Computed values

Q: What does r2SCAN meta-GGA give for interstitial F next to interstitial F in wurtzite GaN (space group P63mc) (charge -1, Cs symmetry, local vibrational mode: the 4th highest of 4 found about its light atoms, in a phonon gap)?
A: The mode kinetic energy fraction on the defect F with the shorter nearest-neighbor F–Ga distance is 0.20, the fraction of the mode's kinetic energy on the defect F atom that is farther from its nearest Ga is 0.15, the mode KE fraction on one Ga (1.92 Å from defect F) is 0.11, the squared amplitude of the normalised mass-weighted eigenvector on one N atom at a distance of 2.29 Å from the defect F is 0.05, the mode KE fraction on one Ga (2.27 Å from defect F) is 0.02 and the angle between the c axis and the displacement of the defect F atom with the shorter nearest-Ga distance is 73 °.

Task: estimate the TASK result for N on O's site near the interface of SiO2 on the polar faces of GaN (0.7 Å into the amorphous SiO2 from interface 1, the Ga face, (0001), of GaN against SiO2, at a site bonded to 2 Ga + 1 Si) (remark: one site in one model; the same calculation in HSE06 missed its lab check).
Answer: spacing of the (q/q−1) and (q+1/q) charge transition levels, U_eff = ε(q/q−1) − ε(q+1/q), at q = 0 1.48 eV

Q: What does LAK on r2SCAN geometries give for an O atom (bonded to 1 In, 1 Ga and 1 Zn; 2.51 Å from the defect) at an O vacancy holding one H (charge -1; as H on metal; the missing O was bonded to 1 In, 1 Ga and 1 Zn; nearest metals Ga at 1.6 Å, In at 1.9 Å, Zn at 1.9 Å, Ga at 3.2 Å and In at 3.5 Å) in amorphous InGaZnO4 quenched at 3 K/ps (remark: such values missed their lab check; a learned potential made the glass; metals trap two of the electrons, and in HSE06 such forms are almost never as stable as charge +1; includes a lasting rearrangement of the glass; the sign means little, as η is near 1)?
A: The ¹⁷O C_Q is -3.22 MHz.

Q: What does r2SCAN+rVV10 give for the band of the antisymmetric deformation of CH3 bonded to C (mixed with the C-O stretch of O bonded to C and Ru; bend of CH bonded to two C and Ru; the 2nd highest in wavenumber of 3 such; one mode per cell) at the reacting site after the step Cu(acac)2 → Cu(acac)* + acac* on pristine Ru(0001) (simulation cell of 1.0 nm²) (remark: the product may have lower forms)?
A: The weight of the assigned motion in the band is 23 %.

Task: estimate the HSE06 on r2SCAN geometries result for an O atom (bonded to 4 In at 2.16 to 2.43 Å) in amorphous ternary oxide containing indium and zinc in a mole ratio of 5 to 1 (pristine, quenched model 4) (remark: such values missed their lab check; a learned potential made the glass).
Answer: ¹⁷O C_Q 2.34 MHz

Q: What does HSE06 ΔSCF on r2SCAN geometries give for a substitutional technetium impurity at the magnesium site (Tc_Mg) in rock-salt MgO (charge -1, atom: Mg with 6 O at 1.98 to 2.11 Å, 4.2 Å from the defect) (remark: such values missed their lab check, which had only other elements; the frozen core may make Mg's shifts 10 to 20% too large)?
A: The change in magnesium 2p binding energy from its perfect-crystal value is -0.52 eV.

Q: What does RPBE on r2SCAN geometries give for Ga solute in TiC (space group Fm-3m) (chemical potentials bounded by the elemental phases or spontaneous vacancy formation, competing compounds not considered) (remark: not checked against measurements)?
A: The activation energy for interstitial diffusion at equilibrium under Ti-rich conditions, referenced to the most stable site is 5.89 eV and the activation energy for interstitial diffusion at equilibrium under C-rich conditions, referenced to the most stable site is 5.39 eV.

Q: What does LAK with a full core hole on r2SCAN geometries give for an O atom (neighbours Ga at 1.81 Å (which has 4 O), Ga at 1.94 Å (6 O), Ga at 1.98 Å (5 O)) in non-crystalline In–Ga–Zn oxide with [In]:[Ga]:[Zn] = 1:4:1 (defect-free, melt-quenched sample 1, broadened by 1 eV, energy scale aligned to the experimental peak of ZnO) (remark: such values missed their lab check; a learned potential made the glass)?
A: The O K-edge absorption onset at a cross section of 0.25 Mb is 532.44 eV, the centroid energy of the O K-edge absorption spectrum between 528 and 548 eV is 538.83 eV, the oxygen K-edge absorption peak energy (1st of 3 peaks) is 534.6 eV, the O K-edge NEXAFS peak energy (2nd peak out of 3) is 539.2 eV and the O K-edge absorption peak energy (3rd of 3 peaks) is 540.9 eV.

Task: estimate the r2SCAN meta-GGA result for Mn migration by the vacancy mechanism in TiB2 (space group P6/mmm) (on Ti's site, paired with a vacancy of Ti) (remark: not checked against measurements; activation energies built on it missed their lab check).
Answer: activation energy for migration within the (001) plane 5.52 eV, upper bound on the 3D migration barrier 8.71 eV and E_saddle,max (solute hops) − E_min (solute–vacancy pair) 3.21 eV

Q: What does r2SCAN+rVV10 give for an isolated Os adatom on Pt(100) (remark: the adatom is metastable, as it's lower once it enters or rearranges the surface)?
A: The nearest-neighbour distance to Pt at the preferred adsorption site is 2.49 Å, the elevation above the unadsorbed surface's outermost atom at the energetically lowest site is 1.48 Å, the Bader charge at the most stable site is 0.43 e and the adatom local spin magnetic moment, magnitude, by Hirshfeld analysis at the energetically most favourable site is 2.52 μB.

Task: estimate the harmonic transition-state theory on r2SCAN+rVV10//rev-vdW-DF2 result for the surface reaction SiF4(a) → SiF3(a) + F(a) on the Si termination of HfSi(210) (unit cell axes b < c < a) (remark: the same calculation in rev-vdW-DF2 missed its lab check on barriers; DFT didn't follow the whole path).
Answer: log10 of the forward rate constant in s⁻¹ at 200 °C 10.4, log10 of the forward rate constant in s⁻¹ at 300 °C 10.7, log10 of the forward rate constant in s⁻¹ at 400 °C 10.9, common logarithm of the rate constant of the back reaction in s⁻¹ per site, at 300 °C and unit coverages 3.5 and reactive sticking coefficient at 300 °C (log10) -0.6

Q: What does B3LYP-D4/C-PCM give for the aqueous cleavage of the Si-Si bond of Si(OH)F-Si on an edge of a ten-atom silicon cage capped with H, as on a (100) face (a cluster model of silicon), by F⁻ with NH4⁺ (associative mechanism, 3 additional explicit waters, preformed etchant complex at 1 mol/L) (remark: this method missed its lab check)?
A: The Gibbs free energy increase at 25 °C between the two points that define the ωB97M-V barrier is 33.5 kJ/mol.